1. underdense amorphous InGaZnO4 of density 5.24 g/cm³, O atom (bonded to 2 Ga and 1 Zn; 2.50 Å from the defect) at an O vacancy holding one H (charge -1; as H on metal; the missing O was bonded to 1 In, 2 Ga and 1 Zn; nearest metals Zn at 1.6 Å, In at 2.0 Å, Ga at 2.3 Å, In at 3.2 Å and Ga at 3.4 Å): r2SCAN (remark: not checked against measurements; a learned potential made the glass; it may ionize in a larger cell; metals trap two of the electrons, and in HSE06 such forms are almost never as stable as charge +1; without the cell's charged background, about 0.2 eV higher per unit of positive charge; with the core hole its sign may differ) ΔE_B(O 1s, initial state) with respect to the pristine-film O average 0.32 eV, ΔE_B(O 1s, initial state) with respect to the same site in the defect-free cell 0.30 eV
2. amorphous In-Ga-Zn-O (In:Ga:Zn = 3:1:2), O atom (bonded to 1 In, 2 Ga and 1 Zn; 2.63 Å from the defect) at interstitial H (charge -1; as H on metal; nearest metals Zn at 1.7 Å, Ga at 1.8 Å, In at 2.6 Å, Ga at 3.2 Å and Zn at 3.2 Å): r2SCAN (remark: not checked against measurements; a learned potential made the glass; usually not the lowest form at this charge; without the cell's charged background, about 0.2 eV higher per unit of positive charge; with the core hole its sign may differ) ΔE_B(O 1s, initial state) with respect to the pristine-film O average -0.75 eV, ΔE_B(O 1s, initial state) with respect to the same site in the defect-free cell -0.20 eV
3. amorphous In-Ga-Zn-O (In:Ga:Zn = 4:1:1), O atom (bonded to 2 In and 1 Ga; 1.56 Å from the defect) at interstitial H (charge -1; as a hydroxyl; nearest metals In at 2.4 Å, In at 2.4 Å, In at 2.5 Å, In at 2.9 Å and Ga at 3.0 Å): r2SCAN (remark: not checked against measurements; a learned potential made the glass; metals trap two of the electrons, and in HSE06 such forms are almost never as stable as charge +1; includes a lasting rearrangement of the glass; without the cell's charged background, about 0.2 eV higher per unit of positive charge; with the core hole its sign may differ) ΔE_B(O 1s, initial state) with respect to the pristine-film O average -0.23 eV, ΔE_B(O 1s, initial state) with respect to the same site in the defect-free cell -0.39 eV
4. amorphous In-Ga-Zn oxide (In:Ga:Zn = 2:1:1), O atom (bonded to 1 In and 2 Ga; 3.60 Å from the defect) at an O vacancy holding one H (charge -1; as H on metal; the missing O was bonded to 3 In and 1 Zn; nearest metals Ga at 1.6 Å, In at 1.7 Å, In at 2.4 Å, Zn at 3.0 Å and In at 3.6 Å): r2SCAN (remark: not checked against measurements; a learned potential made the glass; metals trap two of the electrons, and in HSE06 such forms are almost never as stable as charge +1; without the cell's charged background, about 0.2 eV higher per unit of positive charge; with the core hole its sign may differ) ΔE_B(O 1s, initial state) with respect to the pristine-film O average 0.23 eV, ΔE_B(O 1s, initial state) with respect to the same site in the defect-free cell 0.04 eV